Simulation summary

With HSE06 ΔSCF on r²SCAN+rVV10 geometries, we obtain for a surface Zr atom (bonded to 6 O, and to Cl of the adsorbate; 1.5 Å below the adsorbate-free surface's top heavy atom) beside reacted SiH2Cl2 (split into SiH2 (on O) and 2 × Cl (on Zr)) on OH-terminated m-ZrO$_{2}$(-111) (4.5 bridging OH nm⁻²) (coverage 0.75 per nm²) (remark: its lab check passed, but had no case like this; other products may be lower; less sure for a transition metal in a compound) a XPS chemical shift of Zr 3d5/2 from the substrate component of -0.22 eV.